First-principles data

| compound | system | method | remark | deuterium kinetic isotope effect (k_H/k_D) for the backward reaction at 125 °C | deuterium kinetic isotope effect (k_H/k_D) for the backward reaction at 400 °C |
|---|---|---|---|---|---|
| near-interface Si dangling bond with three O back-bonds at SiO2/Si-strained Si0.75Ge0.25(110) | 4.3 Å into the amorphous SiO2 from interface 2, total charge 0, reaction: Si• + H2S → Si-SH + H | r2SCAN + harmonic transition-state theory | one path at one site in one model; the bonds that change differ from those named; an end point may not be fully relaxed; may include a change elsewhere in the stack; only one step of a longer route, starting from an intermediate; only H's modes are counted, with one too many at the saddle; no tunnelling; not checked against measurements | 0.7 | 0.9 |